Simulation summary

According to DD-PBE0 on HSE06 geometries, Au on Si's site next to interstitial Li in diamond cubic Si (Fd-3m) (charge -1, spin 1/2, about C1 symmetry, nucleus: Si with 4 Si at 2.33 to 2.36 Å, 5.92 Å from the atom with the most spin) (remark: the isotropic part lacks core polarization) has a ²⁹Si Fermi contact term of -19.0 MHz and a b(²⁹Si) (A∥ = a + 2b) of -3.46 MHz.
According to HSE06 on r²SCAN geometries, a Zn atom (bonded to 4 O; 2.45 Å from the defect) at interstitial H (charge -1; as a hydroxyl; nearest metals Zn at 2.5 Å, Zn at 2.6 Å, Zn at 2.6 Å, In at 2.7 Å and In at 2.7 Å) in amorphous indium zinc oxide with an atomic In:Zn ratio of 1:2 (remark: such values missed their lab check; a learned potential made the glass; it may ionize in a larger cell; metals trap two of the electrons, and in HSE06 such forms are almost never as stable as charge +1; includes a lasting rearrangement of the glass) has a nuclear quadrupole coupling constant C_Q of ⁶⁷Zn of 20.1 MHz.
According to r2SCAN, interstitial carbon near the Si(001)/SiO2 interface (model 2) (1.3 Å into the Si from interface 1, bonded to 3 Si at charge +1, bonded to 3 Si at charge -2, Fermi level at the VBM of Si, against graphite) (remark: one site in one model; includes a wider rearrangement of the stack; the defect moves or rebonds away from this site; not checked against measurements) has an E_f (q = +1) of 2.30 eV.
According to rev-vdW-DF2, Rh(EtCp)(cod) adsorbed on Rh(100) (cod: 1,5-cyclooctadiene) (remark: an adsorbed state has a lower form, perhaps behind a barrier) has a nearest surface Rh distance from adsorbate C of 2.16 Å, a length of the longest C-C bond within the adsorbed species of 1.54 Å and a maximum Rh–C bond distance in the adsorbate of 2.47 Å.
According to r2SCAN, a Ga atom (with a share of the trapped electrons; neighbours O at 1.87, 1.88 and 1.98 Å; nearest metal In at 2.64 Å; 1.83 Å from the defect) at an O vacancy (charge 0; the missing O was bonded to 2 In, 1 Ga and 1 Zn; nearest metals In at 1.7 Å, Ga at 1.8 Å, In at 2.7 Å, Zn at 2.7 Å and Ga at 3.6 Å) in non-crystalline In–Ga–Zn oxide with [In]:[Ga]:[Zn] = 3:1:2 (remark: a learned potential made the glass) has a defect-induced increase in the s-electron population of the atom's sphere of 0.10.
According to DD-PBE0 on r²SCAN+rVV10 geometries, a (001)-oriented anatase TiO2/ZrO2 superlattice (layers alternately 2 and 1 cation planes thick, unstressed cell, SG C2/c) (remark: not checked against measurements) has a theoretical E_g of 4.02 eV.
According to rev-vdW-DF2//r²SCAN+rVV10, the etch step HBr(g) → Br (on 3 Ir) + H (on 1 Ir) (HBr breaking its H-Br bond) on uncovered Ir(111) surface (surface unit cell of 1.02 nm²) (remark: not checked against measurements) has an overall reaction energy of the same dissociative step from non-interacting reactants to the most stable final state found (which may not be bonded as written) of -1.67 eV.
According to PBEsol, zinc-blende-type AlN alloyed with Nd at a cation fraction of 4.17% (unstressed, disorder represented by a single Al46Nd2N48 quasirandom cell) (remark: not checked against measurements) has a relative energy with respect to the wurtzite phase of 50.0 meV per formula unit.
At the PBEsol ΔSCF on r²SCAN geometries level, the scandium-fluorine pair (Sc_Ga–F_N) in Ga1 N1 (charge 0, atom: F with 2 Ga at 1.92 to 2.13 Å and 1 Sc at 2.05 Å, part of the defect) (remark: such values missed their lab check, which had only other elements) shows a F 1s core-level binding energy shift relative to substitutional F on the N site in charge state +2 of -1.54 eV.
At the G0W0 from r²SCAN + r²SCAN relaxation energies level, the titanium interstitial (Ti_i) in C-type Sc2O3 (remark: a lower state may be missing; less sure for a partly filled d or f shell; the host's gap may be too narrow; not converged with the cell's size; not checked against measurements) shows an acceptor ionization energy (0/-) of 5.54 eV.
At the r²SCAN+rVV10 level, polar orthorhombic (Pca21) HfO2 with Ti on 12.5% of the cation sites ((111) layer under equibiaxial strain of 0%, one Hf28Ti4O64 special quasi-random cell, domain-wall-free switching with interchange of spacer and polar sublayers) shows an average anion displacement relative to the cations of 0.561 Å and a path-averaged effective charge of an anion of -1.95 e.
According to ωB97X-D3(BJ), the gas-phase oxygen transfer NbCp(CO)3 + N2O → NbOCp(CO)3 + N2 has an atomic charge of Nb in the first reactant from Hirshfeld population analysis of 0.40 e, a N–O bond length (reacting bond, second reactant) of 1.18 Å, a N-O Mayer BO (reacting bond, reactant 2) of 1.74 and a Hirshfeld charge of the reacting N atom in the second reactant of 0.22 e.
According to HSE06-D3(BJ)//r²SCAN+rVV10, the reaction OH* + tBuOH → OtBu* + H2O (surface group's replacement) on hydroxylated β-Ga2O3(010) with 5.8 terminal and 5.8 bridging OH/nm² (surface cell area 1.37 nm²) (remark: not checked against measurements) has a reactant adsorption energy (negative if bound) of -0.95 eV, a reaction energy after desorption of the gaseous product, relative to the separated reactants of -0.09 eV, a ΔE_rxn from the separated reactants to the separated products, at the most favourable site found of -0.18 eV, a ΔE_rxn from the separated reactants to the adsorbed products, prior to desorption of -0.82 eV and a product desorption energy of 0.73 eV.
At the LAK ΔSCF on r²SCAN geometries level, an O atom (of a hydroxyl; neighbours Zn at 2.02 Å (which has 4 O), Zn at 2.06 Å (4 O), In at 2.20 Å (5 O); H at 0.990 Å; 0.99 Å from the defect) at interstitial H (charge +1; as a hydroxyl; nearest metals Zn at 2.4 Å, Zn at 2.4 Å, Zn at 2.6 Å, Zn at 2.6 Å and In at 2.6 Å) in amorphous In-Zn oxide (In:Zn = 1:3) (remark: a learned potential made the glass; without the cell's charged background, about 0.2 eV higher per unit of positive charge) shows a ΔE_B(O 1s) with respect to the pristine-film O average of 2.00 eV.
At the RPBE on r²SCAN geometries level, Zr_Ti substitutional defect in amorphous Ti47N33O20 (averaged over the different sites) (remark: not checked against measurements; a learned potential made the glass) shows a formation energy of the substitutional atom, bulk Zr and Ti references of 0.24 eV.
According to PBEsol ΔSCF on r²SCAN+rVV10 geometries, an O atom (in O2; bonded to O, and to Si of the surface) of reacted O3 (split into H2NO (with NH2 from the slab, with no bond to the surface) and O2 (on Si)) on α-cristobalite SiO2(101) with 4.9 NH2 per nm² (coverage 0.61 per nm²) (remark: its lab check passed, but had no case like this; one of several forms of this termination; the surface is metastable, as it has a lower form; other products may be lower) has an O 1s core ionization energy (relative to the vacuum level of the surface with no adsorbate, calibrated using one experimental peak) of 537.23 eV and an O 1s CLS relative to the substrate component of 0.87 eV.
According to r²SCAN on r²SCAN+rVV10 geometries, a surface O atom (bonded to Zn, and to Si of the adsorbate; accepting an H bond from O; 0.6 Å above the adsorbate-free surface's top heavy atom) beside reacted SiH2I2 (split into SiH2 (on O) and 2 × I (on Zn)) on hydroxylated wurtzite ZnO(0001) (5.6 bridging OH/nm²) (adsorption density 0.92 nm⁻²) (remark: the slab has an unscreened polarization field; other products may be lower) has a Q_Bader of O (ground state) of -1.51 e and a Bader charge on O in the core-hole state, including the charge of the hole of -0.87 e.
At the r²SCAN+rVV10 level, the reaction PH3(g) + Cl* → PH2* + HCl(g) (exchange with a surface group; the molecule's H atom bonds to the surface group's Cl atom, and the rest of the molecule stays on the surface) at a surface Ga atom at the trench's edge on otherwise bare β2(2×4)-reconstructed GaAs(001) surface (H adsorbed on a neighbouring As atom, 2.55 nm² slab cell) (remark: not checked against measurements) shows a reactant adsorption energy (negative if bound) of -0.97 eV, a reaction energy after desorption of the gaseous product, relative to the separated reactants of 1.29 eV, a ΔE_rxn from the separated reactants to the separated products, at the most favourable site found of 0.66 eV, a ΔE_rxn from the separated reactants to the adsorbed products, prior to desorption of 0.72 eV and a product desorption energy of 0.57 eV.
According to r²SCAN molecular dynamics, the recoil ejection of Si(OH) from the surface of a-Si2N2O (NH2: 1.7 nm⁻², OH: 3.4 nm⁻², NH: 3.4 nm⁻²) (single trajectory, 21.47 eV kick to the whole Si(OH) group along the outward normal (1 Si-O and 2 Si-N surface bonds, Si 2.26 Å below the topmost atom), 1.18 nm² cell at 0 K, fragment taken as the kicked atoms with the ligands they carried, less any lost on the way) (remark: a learned potential made the glass) has a total on-site magnetic moment of the departing fragment's atoms at 67.68 fs of 0.33 μ_B, a total on-site magnetic moment of the departing fragment's atoms at 87.48 fs of 0.37 μ_B, a total on-site magnetic moment of the departing fragment's atoms at 105.2 fs of 0.17 μ_B and a total on-site magnetic moment of the departing fragment's atoms at 126.77 fs of 0.28 μ_B.
According to HSE06 + one-dimensional multiphonon theory, iron incorporated on the titanium sublattice (Fe_Ti) in anatase TiO2 (I4_1/amd, no. 141) (total spin moment of 4 μB in the 0 charge state and 5 μB in the -1 charge state) (remark: other routes probably dominate; depends on where the coupling is taken; such values missed their lab check badly, and real capture can be far faster) has an electron capture cross section by direct multiphonon emission at 300 K for the defect in charge state 0 of 2.5e-20 cm², an electron capture cross section by direct multiphonon emission at 150 K for the defect in charge state 0 of 1.2e-20 cm², an electron capture cross section by direct multiphonon emission at 450 K for the defect in charge state 0 of 6.9e-20 cm², an electron trapping coefficient at 300 K via direct multiphonon emission, trap charge state 0 prior to capture of 3.2e-13 cm³/s and an apparent activation energy for thermally activated electron capture, from σ_n(T) near 300 K, capture at charge 0 of 0.05 eV.
According to HSE06 on r²SCAN geometries, a Zn atom (bonded to 4 O; 3.67 Å from the defect) at an O vacancy holding one H (charge -1; as H on metal; the missing O was bonded to 3 Ga; nearest metals Ga at 1.5 Å, Ga at 1.9 Å, Ga at 2.0 Å, Zn at 2.5 Å and Zn at 3.4 Å) in amorphous gallium zinc oxide with an atomic Ga:Zn ratio of 1:2 (remark: such values missed their lab check; a learned potential made the glass; it may ionize in a larger cell; metals trap two of the electrons, and in HSE06 such forms are almost never as stable as charge +1) has a nuclear quadrupole coupling constant C_Q of ⁶⁷Zn of 19.1 MHz.
According to HSE06-D3(BJ)//r²SCAN+rVV10 with a ωB97M-V cluster correction, the reaction BH3(g) + Cl* → BH2* + HCl(g) (exchange with a surface group; the two bonds swap partners) at a surface Ge atom on Ge(111) surface with Cl termination (surface cell area 1.25 nm²) (remark: not checked against measurements) has a reactant adsorption energy (negative if bound) of -0.21 eV, a reaction energy after desorption of the gaseous product, relative to the separated reactants of 0.43 eV, a ΔE_rxn from the separated reactants to the adsorbed products, prior to desorption of 0.30 eV and a product desorption energy of 0.13 eV.
At the LAK on r²SCAN geometries level, an In atom (bonded to 6 O at 2.13 to 2.24 Å) in non-crystalline In–Ga–Zn oxide with [In]:[Ga]:[Zn] = 5:1:6 (undefected host, quenched structure no. 6) (remark: such values missed their lab check, which had only other elements; a learned potential made the glass) shows a ¹¹⁵In quadrupolar coupling constant C_Q of 136 MHz.
At the r²SCAN on HSE06 geometries level, silver incorporated on the germanium sublattice (Ag_Ge) in tetragonal GeO2 (charge 0, spin 1/2, about D2h symmetry, nucleus: O with 3 Ge at 1.86 to 1.89 Å, 4.38 Å from the atom with the most spin, mean of 2 alike) shows an eQV_zz/h at the ¹⁷O nucleus of 7.72 MHz and a Voronoi spin population of the atom of 0.024 electrons.
According to PBEsol on HSE06 geometries, the sulfur-magnesium pair (S_C–Mg_C) in cubic C (Fd-3m, no. 227) (charge -1, spin 1/2, about Cs symmetry, nucleus: C with 3 C at 1.52 to 1.54 Å and 1 S at 1.71 Å, 1.71 Å from the atom with the most spin, mean of 2 alike) (remark: this charge is never the stable one; probably depends on the cell's size) has a ¹³C Fermi contact term a of 28.1 MHz, an anisotropic ¹³C HFC A_aniso (A∥ = A_iso + 2A_aniso) of 0.76 MHz and a Voronoi spin population of the atom of 0.017 electrons.
At the r²SCAN+rVV10 level, a single gold adatom at a close-packed step of Ni(100) (remark: this method missed its lab check on barriers) shows a terrace hopping barrier, upper terrace of 0.592 eV, an E_a for hopping along the step foot of 0.287 eV, a step-descent barrier by hopping, from the upper step edge of 0.956 eV, an ES barrier for descent by hopping, E_saddle(step) − E_saddle(terrace) of 0.368 eV, a step-descent barrier by exchange, from the upper step edge of 1.052 eV and an ES barrier for descent by exchange, E_saddle(step) − E_saddle(terrace) of 0.464 eV.
According to r²SCAN-D4//ωB97X-D3(BJ), the gas-phase dissociative ionization e⁻ + PdCl2(tmeda) → PdCl2⁺ + tmeda + 2 e⁻ (tmeda: tetramethylethylenediamine) (remark: not checked against measurements) has a reaction threshold energy from thermochemistry at 0 K of 13.17 eV.
According to ωB97X-D3(BJ), the product complex of the gas-phase protolysis Ni(CH2CHCH2)Cp + CH3CH(CH3)OH → Ni(CH3CH(CH3)O)Cp + CH3CHCH2 (total electron spin 0) has a r_H–C (bond formed during the reaction) of 1.10 Å and a Mayer bond order for the hydrogen–carbon bond established in the course of the reaction of 0.95.
At the r²SCAN molecular dynamics level, the recoil ejection of SiCl from the surface of β-Si3N4(0001) with 6.0 Cl and 6.0 NH per nm² (kick along the outward normal to the group SiCl as a whole, which has 3 Si-N bonds to the surface and whose Si lies 1.80 Å below the highest atom, 1.50 nm² cell at 0 K) (remark: not checked against measurements; a weaker kick already tears the group apart; the threshold for a recoil of one of its atoms alone could be quite different) shows a threshold recoil energy (at which the Si leaves as Si) of 32.3 eV.
At the ωB97M-V//ωB97X-D3(BJ) level, the gas-phase dissociative ionization e⁻ + MoO2(NH2)(iPr-amd) → MoO2(iPr-amd)⁺ + NH2 + 2 e⁻ (iPr-amd: N,N'-diisopropylacetamidinato) (remark: not checked against measurements) shows a reaction threshold energy from thermochemistry at 0 K of 9.86 eV.
According to B2GP-PLYP-D3(BJ)//ωB97X-D3(BJ), the gas-phase ion-pair formation e⁻ + Ti(NCO)(NMe2)3 → Ti(NCO)(NMe2)2⁻ + NMe2⁺ (rearranged) + e⁻ (remark: not checked against measurements) has a reaction threshold energy from thermochemistry at 0 K of 8.83 eV.
According to binary-encounter-Bethe (BEB) theory on G0W0 levels//ωB97X-D3(BJ), gaseous MoO2(acac) (name: (acetylacetonato)dioxomolybdenum) (remark: not checked against measurements) has a total electron-impact ionization cross section Q_ion(50 eV) of 20.7 Å², a total electron-impact ionization cross section Q_ion(70 eV) of 22.6 Å², a total electron-impact ionization cross section Q_ion(100 eV) of 22.6 Å², a total electron-impact ionization cross section Q_ion(200 eV) of 18.8 Å², a total electron-impact ionization cross section Q_ion(500 eV) of 11.5 Å² and a total electron-impact ionization cross section Q_ion(1000 eV) of 7.05 Å².